According to r2SCAN+rVV10, amorphous La-Y-Sr-O (cation ratio La:Y:Sr = 54:36:10) (remark: a learned potential made the glass) has a mass per unit volume of 5.612 g/cc, an E of 81.1 GPa, an average cation CN of 6.08, a mean bond distance of 2.398 Å and a per-atom formation energy of -3.63 eV atom⁻¹.
According to r2SCAN with HSE06's shift, amorphous Zn80Al20 oxide (remark: a learned potential made the glass) has a refractive index (633 nm) of 1.928.
According to r2SCAN with HSE06's shift, amorphous Ta-Al-La-Si-O (cation ratio Ta:Al:La:Si = 55:25:13:7) (remark: a learned potential made the glass) has a computed Tauc band gap of 4.95 eV and a refractive index (633 nm) of 1.948.
According to r2SCAN+rVV10, amorphous Bi-Ge-Te-O (cation ratio Bi:Ge:Te = 44:5:51) (remark: a learned potential made the glass) has a mass per unit volume of 6.848 g/cc, an E of 42.4 GPa, an average cation CN of 4.71, a mean bond distance of 2.149 Å and a per-atom formation energy of -1.25 eV atom⁻¹.
At the r2SCAN with HSE06's shift level, amorphous Ge-S-Se (32 at.% S and 28 at.% Se, balance Ge) (remark: a learned potential made the glass) shows a refractive index (1550 nm) of 2.684.
At the r²SCAN level, amorphous Al-Ta-O (cation ratio Al:Ta = 51:49) (remark: a learned potential made the glass) shows a static dielectric constant of 11.7.
According to r2SCAN+rVV10, amorphous Zn-Sn-Mg-O (cation ratio Zn:Sn:Mg = 51:33:16) (remark: a learned potential made the glass) has a mass per unit volume of 5.763 g/cc, an E of 113 GPa, an average cation CN of 4.94, a mean bond distance of 2.029 Å and a per-atom formation energy of -1.84 eV atom⁻¹.
At the r2SCAN with HSE06's shift level, amorphous Te-Si-Se (37 at.% Si and 23 at.% Se, balance Te) (remark: a learned potential made the glass; this method failed a lab check: Tauc gap, between like materials) shows a computed Tauc band gap of 1.49 eV.
At the r2SCAN+rVV10 level, amorphous Al64P27Si9 oxide (remark: a learned potential made the glass) shows a mass per unit volume of 2.733 g/cc, an E of 97.4 GPa, an average cation CN of 4.25, a mean bond distance of 1.706 Å and a per-atom formation energy of -2.94 eV atom⁻¹.
At the r2SCAN with HSE06's shift level, amorphous Zn49In38Sn13 oxide (remark: a learned potential made the glass) shows a refractive index (633 nm) of 2.127.
According to r2SCAN+rVV10, amorphous Si-Al-P-Ba-O (cation ratio Si:Al:P:Ba = 39:28:28:5) (remark: a learned potential made the glass) has a mass per unit volume of 2.493 g/cc, an E of 60.4 GPa, an average cation CN of 4.24, a mean bond distance of 1.750 Å and a per-atom formation energy of -2.88 eV atom⁻¹.
At the r2SCAN+rVV10 level, amorphous Zr-La-Si-Ba-O (cation ratio Zr:La:Si:Ba = 46:21:17:16) (remark: a learned potential made the glass) shows a mass per unit volume of 5.066 g/cc, an E of 79.6 GPa, an average cation CN of 6.16, a mean bond distance of 2.296 Å and a per-atom formation energy of -3.52 eV atom⁻¹.
According to r2SCAN+rVV10, amorphous Zr-Hf-La-O (cation ratio Zr:Hf:La = 63:22:15) (remark: a learned potential made the glass) has a mass per unit volume of 6.445 g/cc, an E of 129 GPa, an average cation CN of 6.58, a mean bond distance of 2.189 Å and a per-atom formation energy of -3.71 eV atom⁻¹.
At the r2SCAN+rVV10 level, amorphous Si<sub>29.2</sub>B<sub>10.8</sub>O<sub>30.6</sub>N<sub>29.4</sub> (remark: a learned potential made the glass) shows a mass per unit volume of 2.403 g/cc, an E of 110 GPa, an average cation CN of 3.65, a mean bond distance of 1.630 Å and a per-atom formation energy of -1.84 eV atom⁻¹.
At the r²SCAN level, amorphous In-Zn-Hf-O (cation ratio In:Zn:Hf = 69:24:7) (remark: a learned potential made the glass) shows a static dielectric constant of 17.1.
According to r²SCAN, amorphous Se-Ge-Sb (25 at.% Ge and 10 at.% Sb, balance Se) (remark: a learned potential made the glass) has a static dielectric constant of 10.7.
According to r2SCAN+rVV10, amorphous Se-Ge-Te (30 at.% Ge and 19 at.% Te, balance Se) (remark: a learned potential made the glass) has a mass per unit volume of 4.474 g/cc, an E of 14.9 GPa, an average coordination number of 2.61, a mean bond distance of 2.452 Å and a per-atom formation energy of -0.132 eV atom⁻¹.
At the r²SCAN level, amorphous Co54Fe31Zr15 (remark: a learned potential made the glass) shows a mass per unit volume of 8.062 g/cc, an average coordination number of 12.6, a mean bond distance of 2.643 Å and a per-atom formation energy of -0.0125 eV atom⁻¹.
According to r2SCAN with HSE06's shift, amorphous Ge31As14Se55 (remark: a learned potential made the glass; this method failed a lab check: Tauc gap, between like materials) has a computed Tauc band gap of 1.37 eV.
According to r2SCAN with HSE06's shift, amorphous Ge-Ti-Nb-Te-O (cation ratio Ge:Ti:Nb:Te = 42:33:6:19) (remark: a learned potential made the glass) has a computed Tauc band gap of 4.07 eV and a refractive index (633 nm) of 2.016.
According to r2SCAN with HSE06's shift, amorphous Hf-Ti-Y-O (cation ratio Hf:Ti:Y = 55:30:15) (remark: a learned potential made the glass) has a computed Tauc band gap of 4.45 eV and a refractive index (633 nm) of 2.144.
At the r2SCAN with HSE06's shift level, amorphous ITZO (Zn:In:Sn = 47:40:13) (remark: a learned potential made the glass) shows a refractive index (633 nm) of 2.142.
According to r2SCAN+rVV10, amorphous Te-S-Sb-Ge (27 at.% S, 25 at.% Sb and 8 at.% Ge, balance Te) (remark: a learned potential made the glass) has a mass per unit volume of 4.986 g/cc, an E of 20.7 GPa, an average coordination number of 2.53, a mean bond distance of 2.645 Å and a per-atom formation energy of -0.0843 eV atom⁻¹.
According to r2SCAN+rVV10, amorphous Si<sub>30.5</sub>Zr<sub>6.2</sub>O<sub>43</sub>N<sub>20.3</sub> (remark: a learned potential made the glass) has a mass per unit volume of 2.983 g/cc, an E of 110 GPa, an average cation CN of 4.21, a mean bond distance of 1.760 Å and a per-atom formation energy of -2.35 eV atom⁻¹.
According to r2SCAN+rVV10, amorphous La<sub>18.4</sub>Si<sub>14.3</sub>Al<sub>8.2</sub>O<sub>40.2</sub>N<sub>18.9</sub> (remark: a learned potential made the glass) has a mass per unit volume of 4.769 g/cc, an E of 103 GPa, an average cation CN of 5.34, a mean bond distance of 2.209 Å and a per-atom formation energy of -2.77 eV atom⁻¹.
According to r²SCAN, amorphous Co-Hf-Ta (16 at.% Hf and 5 at.% Ta, balance Co) (remark: a learned potential made the glass) has a mass per unit volume of 10.96 g/cc, an average coordination number of 12.4, a mean bond distance of 2.627 Å and a per-atom formation energy of -0.0312 eV atom⁻¹.
At the r2SCAN with HSE06's shift level, amorphous Al-Hf-O (cation ratio Al:Hf = 71:29) (remark: a learned potential made the glass) shows a computed Tauc band gap of 5.79 eV and a refractive index (633 nm) of 1.822.
At the r²SCAN level, amorphous La-Nb-Si-O (cation ratio La:Nb:Si = 53:33:14) (remark: a learned potential made the glass) shows a static dielectric constant of 21.1.
At the r2SCAN+rVV10 level, amorphous SiC<sub>0.46</sub>N<sub>0.127</sub> (ρ = 2.592 g/cm³) (remark: a learned potential made the glass) shows an E of 192 GPa, a mean bond distance of 2.038 Å, a per-atom formation energy of 0.101 eV atom⁻¹ and a hydrostatic pressure of -6.0 GPa.
At the r2SCAN with HSE06's shift level, amorphous Al<sub>31</sub>Sr<sub>7.3</sub>Si<sub>4.7</sub>O<sub>44.4</sub>N<sub>12.5</sub> (remark: a learned potential made the glass) shows a computed Tauc band gap of 4.68 eV and a refractive index (633 nm) of 1.771.
According to r²SCAN, amorphous Al82Ba18 oxide (remark: a learned potential made the glass) has a static dielectric constant of 10.5.
According to r2SCAN+rVV10, amorphous Hf₀.₉₅Ge₀.₀₅Ox (remark: a learned potential made the glass) has a mass per unit volume of 9.234 g/cc, an E of 143 GPa, an average cation CN of 6.29, a mean bond distance of 2.094 Å and a per-atom formation energy of -3.63 eV atom⁻¹.